DFT results

| compound | space group | case | method | out-of-plane strain normal to (0001) [%] |
|---|---|---|---|---|
| ordered Mg<sub>0.75</sub>Zn<sub>0.25</sub>O | P3m1, no. 156 | biaxially strained by +0.75% in the (0001) plane | DFT-r2SCAN | -0.610 |